Simulation summary

Task: estimate the SevenNet-0 (machine-learned potential) result for a nanosheet of PbFI (uniaxial strain of +2% in the sheet plane, transverse to the shortest primitive vector).
Answer: lowest Γ-point phonon frequency excluding acoustic modes (imaginary reported as negative) 29.05 1/cm

Q: What does SevenNet-0 (machine-learned potential) give for PdNi5 (P-62m)?
A: The E_form is 0.04 eV/atom.

Task: estimate the GGA-PBEsol result for CuPdTi4 (#97).
Answer: volume per atom 15.6 Å^3/atom

Task: estimate the GGA-PBEsol result for Cd2SnPbPAs3 (P1) (+2% biaxial strain in the (001) plane).
Answer: maximum distance from Sn to its first-shell neighbors 2.638 Å and lattice strain Δd/d0 of the (001) planes -2.438 %

Task: estimate the HSE06 hybrid DFT result for Ni2Cu4Ti2B (#139) (with the lattice vectors of Ti2Rh4Ni2B).
Answer: density of electronic states g(E) within roughly 0.2 eV on either side of the Fermi level 0.446 states/eV per atom, degree of spin polarisation around EF 35.80 % and maximum atom-resolved spin moment 1.285 μB

Task: estimate the DFT-LDA result for Mn5Pt (Cmmm) (+3.38% shear strain between [001] and [100]).
Answer: density of electronic states g(E) within roughly 0.4 eV on either side of the Fermi level 1.193 states/eV per atom and maximum atom-resolved spin moment 2.094 μB

Task: estimate the PBEsol+SOC result for half-Heusler BiPdEr.
Answer: density of electronic states g(E) within roughly 0.2 eV on either side of the Fermi level 2.570 states/eV per atom, maximum atom-resolved spin moment 2.422 μB and largest orbital moment magnitude on any atom 3.345 μB

Task: estimate the r2SCAN+rVV10 result for MoZrTi2S8 (#10) (remark: doubtful).
Answer: volume per atom 20.1 Å^3/atom

Task: estimate the HSE06 hybrid DFT result for FePt2Pd (Pmmm).
Answer: lowest Γ-point phonon frequency excluding acoustic modes (imaginary reported as negative) 80.61 1/cm

Task: estimate the rev-vdW-DF2 result for PtTiTaSe6 (#8) (external pressure of 0.5 GPa) (remark: doubtful: this method may have relaxed the cell to another structure than the given one).
Answer: volume per atom 21.6 Å^3/atom

Task: estimate the optPBE-vdW result for Au8In (I4/mmm) (-2.25% uniaxial strain along [110]).
Answer: density of electronic states g(E) within roughly 0.2 eV on either side of the Fermi level 0.317 states/eV per atom

Q: What does EAM (force field) give for Cu4Pt2Ni (#160)?
A: The C44 is 41.14 GPa, the Poisson's ratio (Voigt–Reuss–Hill average) is 0.372, the longitudinal wave speed cL in a polycrystal is 3.991 km/s, the polycrystalline shear wave velocity is 1.804 km/s and the elastic-constant Debye temperature TD is 259.4 K.